Simulation summary

We ran DFT-r2SCAN on ZrNbO4F (P2221, No. 17) (temperature: 300, carriers: electrons, doping: 19) and found that its AMSET electron mobility along the second-best axis at 300 K is 9 cm²/Vs, its fraction of electron scattering due to polar phonons in the pure crystal at 300 K is 94 %, its polar optical phonon scattering rate of electrons in the pure crystal at 300 K is 96.6 per ps, its μn from AMSET at 300 K and 10¹⁹ electrons/cm³ is 10 cm²/Vs, its electron conductivity σn at 300 K (10¹⁹ electrons/cm³, AMSET) is 16 S/cm and its peak n-type thermoelectric power factor S²σ at 300 K along the most favorable axis, from AMSET is 20.5 μW/(cm K²).
When YPdZn (Pnma) is calculated with phonons alone in r2SCAN, at 300 K, the r2SCAN electron mean free path at 300 K, including any spin-orbit correction is 6.6 nm and the resistivity due to electron-phonon scattering at 300 K is 27.43 uOhm cm.
We ran HSE06, with r2SCAN's spin-orbit correction on CdSbS2Cl (Pnma) and found that its computed energy gap of the photodiode's absorbing layer is 2.38 eV.
We ran DFT-r2SCAN on ZrSnTe (P4/nmm) and found that its net spin moment is 0.00 Bohr magnetons per atom.